Calculated properties

InSb (F-43m) with Sn replacing 3.12% of the In atoms (4.5×10²⁰ cm⁻³), periodic array of neutral dopants, at the undoped r2SCAN+rVV10 lattice, no spin-orbit coupling
functional: LAK on r²SCAN geometries
remark: not checked against measurements; the sampled k-points may miss some valleys
Fermi level position above the CBM (pristine host, same electron density, compensating jellium): 0.859 eV

In2O3 (Ia-3) doped with hydrogen to 4.8×10²⁰ cm⁻³ (1.04% of the oxygen sites), periodic array of neutral dopants, at the undoped r2SCAN lattice, no spin-orbit coupling
functional: LAK on r²SCAN geometries
remark: not checked against measurements
Fermi level position above the CBM (pristine host, same electron density, compensating jellium): 0.814 eV

Hf-doped α-Ga2O3 (space group R-3c), 1.56% Hf on the Ga sublattice, 6.5×10²⁰ cm⁻³, periodic array of neutral dopants, at the undoped r2SCAN lattice, no spin-orbit coupling
functional: LAK on r²SCAN geometries
remark: not checked against measurements
Fermi level position above the CBM: 0.852 eV

cubic BN (F-43m) with Si on 6.25% of the B sites (5.3×10²¹ cm⁻³), periodic array of neutral dopants, at the undoped r2SCAN lattice, no spin-orbit coupling
functional: HSE06 on r²SCAN geometries
remark: not checked against measurements
penetration of the Fermi level into the rigid conduction band of the undoped host filled with as many electrons: 1.160 eV
N(EF) of the undoped host with rigid bands filled to the same electron concentration: 7.8e+21 per eV per cm³

GaP (F-43m) with Sn on 6.25% of the Ga sites (1.5×10²¹ cm⁻³), periodic array of neutral dopants, at the undoped r2SCAN lattice, no spin-orbit coupling
functional: TASK on r²SCAN geometries
remark: not checked against measurements
penetration of the Fermi level into the rigid conduction band of the undoped host filled with as many electrons: 0.314 eV
N(EF) of the undoped host with rigid bands filled to the same electron concentration: 9.7e+21 per eV per cm³

Sn-doped α-Ga2O3 (space group R-3c), 1.56% Sn on the Ga sublattice, 6.5×10²⁰ cm⁻³, periodic array of neutral dopants, at the undoped r2SCAN lattice, no spin-orbit coupling
functional: LAK on r²SCAN geometries
remark: not checked against measurements
penetration of the Fermi level into the rigid conduction band of the undoped host filled with as many electrons: 0.864 eV
N(EF) of the undoped host with rigid bands filled to the same electron concentration: 1.3e+21 per eV per cm³

I-doped ZnSe (F-43m, 6.25% of Se sites substituted, 1.4×10²¹ cm⁻³), periodic array of neutral dopants, at the undoped r2SCAN lattice, no spin-orbit coupling
functional: LAK on r²SCAN geometries
remark: not checked against measurements
penetration of the Fermi level into the rigid conduction band of the undoped host filled with as many electrons: 1.238 eV
N(EF) of the undoped host with rigid bands filled to the same electron concentration: 6.2e+21 per eV per cm³

BAs (F-43m) with S on 1.56% of the As sites (5.7×10²⁰ cm⁻³), periodic array of neutral dopants, at the undoped r2SCAN lattice, no spin-orbit coupling
functional: HSE06 on r²SCAN geometries
remark: not checked against measurements
penetration of the Fermi level into the rigid conduction band of the undoped host filled with as many electrons: 0.205 eV
N(EF) of the undoped host with rigid bands filled to the same electron concentration: 4.5e+21 per eV per cm³

chlorine-doped 2H-MoSe2 (P63/mmc) at a doping level of 5.0×10²⁰ atoms/cm³ (1.56% Se-site substitution), bulk layered crystal, periodic array of neutral dopants, at the undoped r2SCAN+rVV10 lattice, site symmetry 3m, no spin-orbit coupling
functional: r²SCAN on r²SCAN+rVV10 geometries
remark: not checked against measurements; another form is close in energy, and other methods may prefer it
penetration of the Fermi level into the rigid conduction band of the undoped host filled with as many electrons: 0.110 eV
N(EF) of the undoped host with rigid bands filled to the same electron concentration: 7.2e+21 per eV per cm³

Zn2SnO4 (P4122) with 6.25% of the Sn atoms replaced by Sb (7.7×10²⁰ cm⁻³), periodic array of neutral dopants, at the undoped r2SCAN lattice, no spin-orbit coupling
functional: TASK on r²SCAN geometries
remark: not checked against measurements
Fermi level position above the CBM: 0.865 eV

c-BN:O (F-43m) with O_N on 6.25% of N sites, 5.3×10²¹ cm⁻³, periodic array of neutral dopants, at the undoped r2SCAN lattice, no spin-orbit coupling
functional: HSE06 on r²SCAN geometries
remark: not checked against measurements
Fermi level position above the CBM (pristine host, same electron density, compensating jellium): 1.209 eV

wurtzite CdSe (P63mc) with I on 6.25% of the Se sites (1.1×10²¹ cm⁻³), periodic array of neutral dopants, at the undoped r2SCAN+rVV10 lattice, no spin-orbit coupling
functional: LAK on r²SCAN geometries
remark: not checked against measurements
penetration of the Fermi level into the rigid conduction band of the undoped host filled with as many electrons: 1.420 eV
N(EF) of the undoped host with rigid bands filled to the same electron concentration: 2.1e+21 per eV per cm³

rutile GeO2 (P42/mnm) doped with Cl on 1.04% of the O sites (7.5×10²⁰ cm⁻³), periodic array of neutral dopants, at the undoped r2SCAN lattice, no spin-orbit coupling
functional: LAK on r²SCAN geometries
remark: not checked against measurements
Fermi level position above the CBM (pristine host, same electron density, compensating jellium): 0.874 eV

Br-doped ZnSe (F-43m, 6.25% of Se sites substituted, 1.4×10²¹ cm⁻³), periodic array of neutral dopants, at the undoped r2SCAN lattice, no spin-orbit coupling
functional: r2SCAN
remark: not checked against measurements; the sampled k-points may miss some valleys
Fermi level position above the CBM (pristine host, same electron density, compensating jellium): 1.354 eV

α-Ga2O3 (R-3c) with Ge/(Ge+Ga) = 6.25% (2.6×10²¹ cm⁻³), periodic array of neutral dopants, at the undoped r2SCAN lattice, no spin-orbit coupling
functional: HSE06 on r²SCAN geometries
remark: not checked against measurements
penetration of the Fermi level into the rigid conduction band of the undoped host filled with as many electrons: 1.841 eV
N(EF) of the undoped host with rigid bands filled to the same electron concentration: 2.9e+21 per eV per cm³

orthorhombic Pmc2₁ MgZnO2 with In at 2.6×10²¹ cm⁻³ on 12.5% of Zn sites, ordered alloy, periodic array of neutral dopants, at the undoped r2SCAN lattice, no spin-orbit coupling
functional: r2SCAN
remark: not checked against measurements
Fermi level position above the CBM (pristine host, same electron density, compensating jellium): 1.576 eV